Calculated properties

r2SCAN predicts that Cr1 Pu1 S3 [Pnma] has an average net Bader charge per Cr atom of 1.39 e, an average net Bader charge per Pu atom of 1.82 e and an average net Bader charge per S atom of -1.07 e.
r2SCAN predicts that Cu3 Sc3 Zn8 [Immm] has an average net Bader charge per Sc atom of 1.55 e, an average net Bader charge per Cu atom of -0.36 e and an average net Bader charge per Zn atom of -0.45 e.
r2SCAN predicts that Mo4 Nb3 W4 [C2/m] has an average net Bader charge per Nb atom of 0.61 e, an average net Bader charge per W atom of -0.34 e and an average net Bader charge per Mo atom of -0.12 e.
r²SCAN+rVV10 gives C$_{16}$H$_{13}$ClO$_{3}$ [P$\bar{1}$] an average net Bader charge per C atom of 0.18 e, an average net Bader charge per H atom of 0.07 e, an average net Bader charge per O atom of -1.17 e and an average net Bader charge per Cl atom of -0.27 e.